Li2Pd (space group P6/mmm), r2SCAN structure
functional: r2SCAN + spin-orbit coupling
remark: the lattice has imaginary phonons at 295 K in one or more functionals
areal ballistic conductance for transport normal to the (0001) plane: 0.830 ×10¹⁵ S/m²
areal ballistic conductance for transport normal to the (10-10) plane: 0.411 ×10¹⁵ S/m²
areal ballistic conductance for transport normal to the (11-20) plane: 0.398 ×10¹⁵ S/m²
areal ballistic conductance for transport normal to the (10-11) plane: 0.715 ×10¹⁵ S/m²

amorphous In-Ga oxide (In:Ga = 3:1), In atom (neighbours O at 2.04, 2.06, 2.07 and 2.07 Å; nearest metal In at 3.42 Å; 2.53 Å from the defect) at an O vacancy (charge +1; the missing O was bonded to 2 In and 1 Ga; nearest metals Ga at 1.8 Å, In at 2.5 Å, In at 2.6 Å, Ga at 2.9 Å and In at 3.6 Å)
functional: HSE06 on r2SCAN geometries
remark: not checked against measurements; a learned potential made the glass; it may ionize in a larger cell; this method's Ga and In couplings were 30 to 70% too small in two measured radicals; the isotropic part lacks core polarization; this form is never the stable one in HSE06
isotropic hyperfine interaction with the indium-115 nucleus: 115 MHz
principal ¹¹⁵In hyperfine coupling constant of least magnitude: 106 MHz
intermediate-magnitude principal value of the ¹¹⁵In hyperfine tensor: 107 MHz
principal ¹¹⁵In hyperfine coupling constant of greatest magnitude: 131 MHz

one Mo adatom on Mo(110) with substitutional Pb at x = 0.25 in the first atomic layer
functional: RPBE
remark: not checked against measurements; the adatom is metastable, as it's lower once it enters or rearranges the surface; the added element's arrangement is assumed
Ea for hopping along the fast-diffusion direction: 1.401 eV
activation energy for adatom exchange with a surface atom: 1.417 eV

Co native oxide surface model: wurtzite CoO(0001), 5.7 OH/nm², all bridging, reaction MoCl5 → MoCl4* + Cl* at a full inhibitor layer of butanethiol (bound by BuSH + OH* → C4H9S* + H2O; 5.7 per nm²), 1.40 nm² of surface per supercell
functional: rev-vdW-DF2//r2SCAN+rVV10
remark: not checked against measurements; a higher saddle may lie on the way; a surface atom is drawn up, over an unknown barrier; from a constrained structure, not a true saddle; its electronic state is in doubt; the top may be a constrained point on the way into the layer; this method nearly closes the oxide's gap
ΔETS (vs. separated reactants): 1.47 eV
transition-state energy difference between the inhibited and uninhibited surfaces (inhibited − uninhibited, each at its best site): 5.20 eV

amorphous indium gallium zinc oxide with an atomic ratio of In:Ga:Zn = 1:2:1, Zn atom (neighbours O at 1.95, 2.03 and 2.04 Å; H at 1.73 Å; nearest metal Zn at 2.81 Å; 1.73 Å from the defect) at an O vacancy holding one H (charge 0; as H on metal; the missing O was bonded to 1 In and 2 Zn; nearest metals Zn at 1.8 Å, Zn at 1.8 Å, In at 2.6 Å, Ga at 3.3 Å and Ga at 3.7 Å)
functional: HSE06 on r2SCAN geometries
remark: not checked against measurements; a learned potential made the glass; the isotropic part lacks core polarization; this form is never the stable one in HSE06
⁶⁷Zn isotropic hyperfine parameter A_iso: -8.9 MHz
smallest-magnitude principal value of the ⁶⁷Zn hyperfine tensor: -7.0 MHz
principal ⁶⁷Zn hyperfine coupling constant of intermediate magnitude: -9.4 MHz
largest-magnitude ⁶⁷Zn A-tensor principal component: -10.4 MHz

quartz (silicon(IV) oxide) (space group P3221), Sc on the Si site (Sc_Si), charge 0, spin 1/2, about C1 symmetry, nucleus: Sc with 4 O at 1.89 to 2.11 Å, part of the defect, 2.11 Å from the atom with the most spin
functional: DFT-HSE06
remark: not checked against measurements; HSE06, which gave the structure, may spread the hole too far
eQV_zz/h at the ⁴⁵Sc nucleus: -45.1 MHz
η_EFG: 0.15

single ruthenium atom on the (0001) face of titanium
functional: r2SCAN+rVV10
remark: this method missed its lab check on barriers
Ea for hopping along the fast-diffusion direction: 0.208 eV

single Mg atom on free-standing graphene with a six-atom vacancy (one ring removed) whose 6 edge atoms are each terminated by one F
functional: HSE06+rVV10 on r2SCAN+rVV10 geometries
remark: the same calculation in r2SCAN+rVV10 missed its lab check; a lower state that displaces an atom of the sheet isn't counted
binding strength at the deepest site, measured from the isolated atom (positive if bound): 0.80 eV
energy relative to an adatom on the pristine sheet at its deepest site: -0.63 eV

gas-phase reaction NbF3⁻ → NbF2⁻ + F
functional: ωB97M-V//ωB97X-D3(BJ)
remark: not checked against measurements; a ground state's spin is unsure
energy of dissociation at 0 K: 5.67 eV

the gas-phase dissociation GeCl3(OPh) → GeCl3 + OPh
functional: r2SCAN-D4//ωB97X-D3(BJ)
remark: not checked against measurements
bond dissociation energy at 0 K: 2.58 eV

gas-phase dissociative ionization e⁻ + AlMe(iBu) → AlMe + iBu⁺ (rearranged) + 2 e⁻
functional: PBE0-D3(BJ)//ωB97X-D3(BJ)
remark: not checked against measurements
thermodynamic threshold energy at 0 K: 8.24 eV

Rb2Au3Tl (space group Pmma), relaxed using the r2SCAN functional, a the shortest axis and c the longest
functional: LAK + Boltzmann transport with a constant mean free path
remark: not checked against measurements
transverse orbital magnetoresistance Δρ/ρ at Bλ = 100 T nm (averaged over three axes): 4.5 %
transverse orbital magnetoresistance Δρ/ρ at Bλ = 1000 T nm (averaged over three axes): 180 %
longitudinal orbital MR (three-axis average, field × mean free path = 100 T nm): 1.6 %
longitudinal orbital MR (three-axis average, field × mean free path = 1000 T nm): 20 %

Pt(MeCp)Me3 adsorbed on bare RuAl(110), molecular adsorption, coverage 1.00 nm⁻²
functional: r2SCAN+rVV10
remark: partly dissociated, with a bond stretched by over 18%; at best metastable, as a reacted form is lower in r2SCAN+rVV10
shortest interfacial Pt-Al bond, adsorbate Pt to substrate Al: 2.37 Å
shortest interfacial Pt-Ru bond, adsorbate Pt to substrate Ru: 2.79 Å
shortest interfacial C-Ru bond, adsorbate C to substrate Ru: 2.23 Å
shortest interfacial H-Ru bond, adsorbate H to substrate Ru: 1.81 Å
largest change in platinum-carbon bond length on adsorption: 2.460 Å
largest change in carbon-hydrogen bond length on adsorption: 0.102 Å

gas-phase dissociative electron attachment e⁻ + TeH(vinyl) → Te(vinyl)⁻ + H
functional: ωB97M-V//ωB97X-D3(BJ)
remark: not checked against measurements
thermodynamic threshold energy at 0 K: 0.74 eV

S on the Ni site at the coincidence interface between NiAl(110) and Ta-terminated TaN(0001) in the WC structure, one solute atom per 1.51 nm², with TaN strained 1.5% and -0.6% to fit a 13:20 surface-cell match at 16.1° rotation
functional: DFT-r2SCAN
remark: not checked against measurements; an idealized interface, with no sites tried inside the TaN; the host has moments that may be an artifact; the conductor would break within itself first
energy of segregation to the TaN free surface created by fracture, from a substitutional site in bulk NiAl (negative if exothermic): -5.59 eV

anatase TiO2 with 2 Al for Ti and 1 Mo for Ti in 8 formula units, lowest arrangement found, stress-free, space group Cm, the ideal anatase cell's axes a ≤ b, single domain at 0 K and fixed strain
functional: r2SCAN+rVV10 with PBEsol's Born charges and ε∞
remark: this method missed its lab check
directionally averaged static relative permittivity εr: 32.2
total (electronic + ionic) dielectric constant along a: 34.4
static permittivity εb: 38.7
c-axis static dielectric constant: 23.5

amorphous indium gallium zinc oxide with an atomic ratio of In:Ga:Zn = 2:1:3, O atom (bonded to 3 In and 1 Zn at 1.94 to 2.47 Å), quenched, defect-free, sample ID 2
functional: HSE06 on r2SCAN geometries
remark: such values missed their lab check; a learned potential made the glass
C_Q (e²qQ/h) of ¹⁷O: 3.08 MHz

gaseous CF2=CFCH=CH2, name: 1,1,2-trifluoro-1,3-butadiene
functional: r2SCAN-D4//ωB97X-D3(BJ)
remark: not checked against measurements
vertical detachment energy (VDE) of the anion: 1.12 eV

bare Cu(111) as against amorphous SiO2 with 4.1 × 10¹⁴ OH/cm², initial uptake of tetrakis(ethylmethylamido)hafnium after the inhibitor 3-hexyne (100 Pa; a layer with a one-molecule gap in each cell wherever it stays), at 10 Pa precursor
functional: transition-state theory on optB88-vdW//r2SCAN+rVV10 (no better than guessing on published processes)
remark: r2SCAN+rVV10 missed its lab check on sticking probabilities; first steps on ideal surfaces, not a film's selectivity; one patch of a glass that a learned potential made; the slab has a lower form; this approach missed its lab check on selectivity; uptake on Cu(111) is rough; uptake on SiO2 may be too high
lg of the substrate-to-substrate uptake rate ratio, Cu(111) divided by SiO2, T = 150 °C: 0.0
lg of the substrate-to-substrate uptake rate ratio, Cu(111) divided by SiO2, T = 250 °C: 0.0
lg of the substrate-to-substrate uptake rate ratio, Cu(111) divided by SiO2, T = 350 °C: -0.3

the reaction Ti(CH3)Cl* → Ti(CH3)* + Cl* on Al-terminated Al3Ti(110)
functional: harmonic transition-state theory on optB88-vdW//rev-vdW-DF2
remark: the same calculation in rev-vdW-DF2 missed its lab check on barriers; the program warned about an electronic state
log10 of the rate constant of the forward reaction in s⁻¹ at 200 °C: 1.0
log10 of the rate constant of the forward reaction in s⁻¹ at 300 °C: 3.0
log10 of the rate constant of the forward reaction in s⁻¹ at 400 °C: 4.5
log10(k_rev/s⁻¹) at 300 °C, per site at unit coverages: 10.5

clean tungsten (110) surface, reaction MoCl5 → MoCl4* + Cl* at a full inhibitor layer of butylphosphonic acid (bound by BuPO3H2 → PC4H10O3* + ½ H2; 5.4 per nm²), A = 1.48 nm², P = 10 Pa
functional: transition-state theory on r2SCAN+rVV10
remark: not checked against measurements; an unconfirmed saddle; each molecule is taken to wait as the bound ion; the adsorbed precursor is ionized, so this holds only at about one per cell; with estimated vibrations
Arrhenius activation energy at 400 °C, relative to the adsorbed state: 1.05 eV
log10(A / s⁻¹) for the reaction from the adsorbed state at 400 °C: 11.4
common logarithm of the forward reaction rate coefficient (per second, from the adsorbed state) at 400 °C: 3.5
log10 of the forward turnover frequency in s⁻¹ at 400 °C, neglecting the reverse reaction: 3.4

a-Si3N4 surface at coverages of 4.3 nm⁻² for NH2 and 4.3 nm⁻² for NH, etch step (*N)2SiF2 + HF(g) → (*N)SiF3 + *NH (HF breaking the Si-N back bond, with a neighbouring group of the surface as the proton's relay; once the site has reacted with 1 HF), Si site, starting coordination 2 F (1.59, 1.61 Å) + 2 N (1.73, 1.75 Å), rupture of the 1.73 Å bond, lateral cell area 1.16 nm²
functional: HSE06-D3(BJ)//r2SCAN+rVV10
remark: one patch of a glass that a learned potential made; one site of one small amorphous model; the surface is metastable, as it has a lower form
theoretical band gap of the thin slab before the reaction step, including surface states: 4.71 eV
slab HOMO energy vs. vacuum before the reaction step: -5.53 eV
position of the slab's lowest empty level prior to reaction, with the vacuum level set to zero: -0.82 eV

gas-phase reaction Mo2O4I4 → 2 MoO2I2
functional: CCSD(T)//PBE0-D3(BJ)
remark: not checked against measurements
ΔH_diss(298 K): 31.8 kJ mol⁻¹

otherwise hydrogen-covered silicon (110) face, band of the wag of AsH2 bonded to Si (one mode per cell) at the reacting site after the step AsH3(g) → AsH2* + H* (at two bonded surface atoms (bare Si and bare Si)), computational cell 1.3 nm² in area
functional: rev-vdW-DF2
remark: not checked against measurements; the product may have lower forms
surface-normal component of the infrared intensity per cell: 3.4 km/mol